When bis(cyclopentadienyl)cobalt adsorbed on a full inhibitor layer of bis(dimethylamino)dimethylsilane (bound by SiMe2(NMe2)2 → SiC6H17N2* + ½ H2; 1.9 per nm²) on bare Ru(0001) surface (1.57 nm² supercell) is calculated with r2SCAN+rVV10 (remark: not checked against measurements), the molecular adsorption energy (negative if bound) is -0.74 eV.